crystal	space group	case	method	result
BaNdPt4	F-43m, #216	-	DFT-r2SCAN	N(E) within ~0.2 eV of E_F 1.120 states/eV per atom; spin polarization around the Fermi energy 37.57 %; maximum local spin moment 2.934 Bohr magnetons
VNi	P4/mmm	+1% uniaxial strain along [001]	DFT-r2SCAN	N(E) within ~0.2 eV of E_F 0.857 states/eV per atom; average v_F 3.789 10⁵ m/s; strain-induced change in total energy 0.931 meV/atom; stress along the uniaxial loading direction (positive for tension) 2.825 GPa